Computed values

When CSi (phase not stated) is measured, the static permittivity is 10 (labelled high frequency). With DFT (PBEsol), we obtain for wurtzite CSi a static dielectric constant of 10.7.

Experimentally, HfO2 (orthorhombic ferroelectric, Pca21) has a static permittivity of 30 (approximate value, polycrystalline film). With DFT (PBEsol), we obtain for ferroelectric orthorhombic HfO2 (+2.4% (010) biaxial strain) a static dielectric constant of 24.5.

When INa (Fm-3m) is measured, the static permittivity is 7.3. Calculations on rock-salt INa with DFT (LDA) yield a static dielectric constant of 6.9.

Experimentally, unstrained Se2W (P63/mmc) has a static permittivity of 16 (in the basal plane). Calculations on 2H-Se2W (+0.8% (0001) biaxial strain) with PBE+D3(BJ) yield a static dielectric constant of 13.3.

With DFT (PBEsol), we obtain for orthorhombic ordered Ge0.5Si0.5O2 (C2221, orthorhombic) (ε_[001] = -1%, uniaxial) a static dielectric constant of 4.9.

Measurements on unstrained AlSb (F-43m) find a static permittivity of 11 (300 K). With DFT (PBEsol), we obtain for wurtzite AlSb (P63mc) (-2.25% biaxial strain in the (10-10) plane) (remark: doubtful) a static dielectric constant of 12.8.

With PBE+D3(BJ), we obtain for trigonal CaH2O2 (P-3m1, trigonal) (+4.5% (0001) biaxial strain) a static dielectric constant of 9.6.

Calculations on Li2SnF6 (P-31m) (+1% uniaxial strain along [11-20]) with DFT (PBE) yield a static dielectric constant of 8.1.

Experimentally, TeZn (F-43m) has a static permittivity of 10 (cubic, unclamped). With DFT (PBE), we obtain for TeZn (remark: doubtful) a static dielectric constant of 12.2.

In experiments on unstrained O2Si (quartz, P3121), the static permittivity is 4.68 (single crystal). With DFT (PBE), we obtain for α-quartz O2Si (P3221, trigonal) (+3% (0001) biaxial strain) a static dielectric constant of 4.5.

Calculations on orthorhombic ordered Sn0.5Ge0.5O2 (Cmmm, orthorhombic) (+1% (001) biaxial strain) with DFT (PBEsol) (remark: doubtful) yield a static dielectric constant of 14.0.

With DFT (PBE), we obtain for YSeH (P-6m2) (+0.5% biaxial strain in the (0001) plane) a static dielectric constant of 14.7.

Calculations on hexagonal C2SiZr (P63mc, hexagonal) (+3% (0001) biaxial strain) with DFT (PBEsol) (remark: doubtful) yield a static dielectric constant of 19.2.

With DFT (PBEsol), we obtain for tetragonal ordered Hf0.25Zr0.75O2 (P-42m, tetragonal) a static dielectric constant of 54.1.

Calculations on trigonal AlBaHSi (P3m1, trigonal) with DFT (PBE) (remark: doubtful) yield a static dielectric constant of 19.9.

With DFT (PBE), we obtain for TiSi5C6 (P3m1) a static dielectric constant of 13.4.